Calculated properties

Crystal	System	Method	Remark	Nearest-neighbour Na–F distance, charge state -1 [angstrom]
cubic CaF2	Na_i	DD-RSH-CAM	this charge state isn't settled	2.20